Calculated properties

compound, space group, system, functional, IP [eV]
InGa4P4Sb, Imm2, "(100) surface, 6.0 Å film", PBEsol, 5.2
BaSbSe2F, P21/c, "sheet, 2 layers", r2SCAN+D3(BJ), 5.8